DFT results

compound  space group  functional  D(E) averaged from about 0.2 eV below to about 0.2 eV above EF [states/eV per atom]
Nb3P5Ta2  Amm2, No. 38  WC  0.199